Simulation summary

We ran r²SCAN on tetragonal Ir2HfIn in I4/mmm and found that its shear modulus is 106 GPa and its Young's modulus is 274 GPa.
When Zr3Ni2CuSn3 in Imm2 is calculated with r²SCAN+rVV10, the shear modulus is 77 GPa and the Young's modulus is 193 GPa.
We ran GGA-PBEsol on cubic Hf2ReZn in Fm-3m and found that its shear modulus is 64 GPa and its Young's modulus is 172 GPa.
We ran r²SCAN on monoclinic monocalcium aluminate (CaAl2O4) in P21/m and found that its shear modulus is 100 GPa and its Young's modulus is 251 GPa.